At the DFT (r2SCAN) level, SiO2 [P3121] (α-quartz structure, in tension along [0001], other stresses relaxed) (remark: this method missed its lab check; in r2SCAN an instability sets in before the peak) shows a ratio of the ideal strength to the Young's modulus of 0.793.